InGaAs2, In PKA, CuAu-ordered zinc blende structure, bonded to 4 As, 144-atom cell at 0 K, kicked about 3° off [111], 2° from pointing at a bonded neighbour, on a line that passes 0.1 Å from the As atom 2.6 Å ahead, one trajectory after a recoil of 10.9 eV by PBEsol on r²SCAN geometries (remark: not checked against measurements) => energy stored in the relaxed damage 4.68 eV
low-k organosilicate glass (SiCOH) with a 1:1 CH3:Si ratio (Si22C22O33H66 supercell), reaction Si-CH3 + H2S → Si-SH + CH4 of one molecule with one Si-CH3 bond, at one 1.84 Å bond picked for a low transition state, with the attacked Si bonded to 3 O and 1 C, and the leaving C to 3 H and 1 Si at angles of 111°, 111° and 112° to the bond, with the molecule beside it, before it reacts by r²SCAN+rVV10 (remark: the glass is a bond-switching model) => distance from the attacked Si to the leaving C 1.84 Å, distance from the attacked Si to the molecule's S 4.06 Å, distance from the molecule's S to the transferred H 1.35 Å, distance from the leaving C to the transferred H 3.34 Å
α-cristobalite SiO2(101) slab with 4.9 single Si–OH groups per square nanometer of surface, reaction Sn-O-H* + Ti(OMe)4 → Sn-O-Ti(OMe)3* + MeOH (next cycle's ligand exchange; following O-H* + SnCl4 → O-SnCl3* + HCl and then O-SnCl3* + H2O → O-SnCl2(OH)* + HCl and then O-SnCl2(OH)* + H2O → O-SnCl(OH)2* + HCl and then O-SnCl(OH)2* + H2O → O-Sn(OH)3* + HCl; the grafted Sn is bonded to one O and one OH of the surface), 1.63 nm² cell by RPBE//r²SCAN+rVV10 (remark: r2SCAN+rVV10 missed its lab check on barriers; a lower path may exist; other bonds change too; the starting surface has a lower form) => activation barrier (from the adsorbed state) 0.78 eV, transition-state energy (relative to the separated reactants) 0.40 eV, reverse barrier (from the adsorbed products) 0.20 eV, overall barrier (largest rise from any state to a later one, desorption included) 0.78 eV
rock-salt zirconium(III) nitride in Fm-3m, diffusion of the Pt_Zr-V_Zr complex, path: the lowest for long-range travel by PBEsol (remark: not checked against measurements) => migration barrier 3.24 eV, migration volume (positive if pressure raises the barrier) 3.5 Å³, slope of the migration barrier with tensile biaxial strain in the (001) plane (minimum over orientations) -144 meV/%, slope of the migration barrier with tensile biaxial strain in the (001) plane (maximum over orientations) -63 meV/%, slope of the migration barrier with tensile strain under uniaxial stress along [100] (minimum over orientations) -68 meV/%, slope of the migration barrier with tensile strain under uniaxial stress along [100] (maximum over orientations) 0 meV/%